compound, system, functional, remark, stable charge state q for all Fermi levels in the 4H-SiC gap [e]
missing O atom near the SiO2-on-4H-SiC interface on the polar faces (model 3), "3.2 Å into the a-SiO2 from interface 1, (0001) Si face of 4H-SiC in contact with SiO2, bonded to 2 Si", hybrid DFT (HSE06), one site in one model; shallow levels aren't counted, 0.00